Crystal & Space group & System & Method & Distance from the Ag atom to its nearest neighbour, P (charge -2) [Å] & Displacement of the Ag atom from the lattice site (charge -2) [Å] \\
\hline
ordered In0.25Al0.75P & P-43m, No. 215 & Ag on the In site, alloy with ordered site occupancies & HSE06 hybrid DFT & 2.47 & 0.01 \\